Zr3CuAl3Si2 in P-62m by HSE06 → D(E) averaged from about 0.2 eV below to about 0.2 eV above EF 0.240 states/eV per atom
RhPdSe3 in R-3, no. 148 by r²SCAN+D3(BJ)-ATM → D(E) averaged from about 0.4 eV below to about 0.4 eV above EF 0.519 states/eV per atom
GaCuSrN in P4/nmm, no. 129, neutral nitrogen on the gallium site (N_Ga), 32-atom cell, μi = μi(pure element) by r²SCAN → energy of formation 1.82 eV
InGa5Al2N8 in P-4m2, Si substituting for N (next to 1 Al and 3 Ga), 1 in 16 by r²SCAN → substitutional energy 5.65 eV
(1 0 1)-oriented ZnRu3Si2 surface in P4/mmm, no. 123, 11.1 Å slab by HSE06 (remark: doubtful: it includes the strain energy of another functional's geometry) → surface energy per unit area 2.55 J/m^2
Ba3NF3 in P21/m, Se substituting for N, 1 in 4 by r²SCAN+D3(BJ) → net spin magnetization integrated over the cell 1 Bohr magnetons, largest local magnetic moment (spin contribution) 0.028 Bohr magnetons
(11-20)-oriented ordered MgS0.5Te0.5 surface in R3m, no. 160, 8.5 Å slab by HSE06 → E_vac − E_VBM 6.24 eV
C11b PdTi2, rhenium substituting for palladium (Re_Pd), site fraction 1/9 by optB88-vdW (remark: doubtful: it includes the strain energy of another functional's geometry) → substitutional energy 0.56 eV
AlTa5Si2 in Fmmm, no. 69, lead substituting for aluminum (Pb_Al), site fraction 1/4 by MACE-MPA-0 (machine-learned potential) → substitutional energy 2.29 eV
CuThAsO in P4/nmm, no. 129 by MACE-MPA-0 (machine-learned potential) → elastic stiffness coefficient c44 73.26 GPa, Poisson's ratio (Hill) 0.299, vL (polycrystal) 4.638 km/s, vt (polycrystal) 2.482 km/s, Debye temperature (elastic) 323.6 K
In6N5As in P31m, no. 157 by MACE-MPA-0 (machine-learned potential) → volume per atom 17.8 Å³ per atom
SnAuLa in P6_3mc, no. 186 by r²SCAN (remark: doubtful: it includes the strain energy of another functional's geometry) → E_f -0.96 eV atom⁻¹